DFT results

(0001) RbAgNO3F surface in P-6m2 by DFT-r2SCAN => E_surf 0.23 J m⁻²
α-AgSbS2 in C2/c by DFT-r2SCAN => computed bandgap energy 1.60 eV [lab value: band gap 1.7 eV (miargyrite)]